Computed values

- Os2Ir3Pd2 in R-3m: DFT (r2SCAN) density 19.37 g/cm³, energy above competing phases 95 meV/atom, cohesive energy 6.46 eV/atom, states at Fermi level 1.03 per eV per atom
- CdInF3 in Pnma: hybrid DFT (HSE06) calculated least direct gap 3.23 eV, calculated band gap with spin-orbit coupling 3.22 eV